Crystal  System  Method  Remark  TS Ru···C distance (bond cleavage) [Å]  Imaginary frequency of the transition state (magnitude, rigid slab) [1/cm]  net adsorbate charge at the transition state from Bader analysis [e]  ZPE correction to the forward barrier [eV]
the reaction Ru(Me-amd)2(CO)2* → Ru(Me-amd)2(CO)* + CO* on Ru(0001) precovered with 7.5 O per nm²  1.59 nm² cell, Me-amd: N,N'-dimethylacetamidinate  rev-vdW-DF2  the barrier may be far too high, as the path may not begin at the reactant's lowest pose  2.76  218  -0.58  -0.03